Calculated properties

Crystal & Symmetry & Method & Total magnetic moment per atom [μ_B/atom] \\
\hline
tetragonal CaBeC & P4/nmm & HSEsol & 0.00 \\
hexagonal Nb2S3 & P63/mmc & r²SCAN & 0.00 \\
tetragonal Ta2ReAu & P4/nmm & r²SCAN & 0.00 \\
rhombohedral Li2TlBiMgSe4 & R3m & r²SCAN & 0.00 \\